DFT results

| compound | space group | method | result | experiment |
|---|---|---|---|---|
| LiNbO3-type TiZnO3 | R3c | DD-RSH-CAM | theoretical max. energy gap near E_F 5.849 eV; theoretical energy separation between the highest filled and lowest empty states 5.849 eV | TiZnO3 (R-3): band gap = 3.06 eV |
| Ga4In4As3Sb5 | Pmm2 | r²SCAN | cell parameter a 4.360 Å; b lattice parameter 4.373 Å; length of lattice vector c 24.75 Å | - |